Task: estimate the r²SCAN+rVV10 result for BaCuSnP [P4/nmm].
Answer: electric field gradient V_zz at Ba -3.43 ×10²¹ V/m², (V_xx − V_yy)/V_zz at the Ba site 0.00, unsigned quadrupole coupling constant (QCC) of Ba 19.6 MHz, highest Ba NQR frequency 9.78 MHz, electric field gradient V_zz at Cu 0.42 ×10²¹ V/m² and (V_xx − V_yy)/V_zz at the Cu site 0.00